Simulation summary

| Formula | Symmetry | Case | Theory | Strain energy E_s [meV per atom] | Average in-plane stress (σ_xx + σ_yy)/2 (tensile > 0) [GPa] |
|---|---|---|---|---|---|
| cubic Co4CuSe8 | F-43m, #216 | -1% biaxial strain in the (111) plane | PET-OMat-S (machine-learned potential) | 0.805 | -0.710 |
| monoclinic C5FeO5 | C2/c, #15 | -2% biaxial strain in the (001) plane | r2SCAN+D3(BJ) | 0.676 | -0.393 |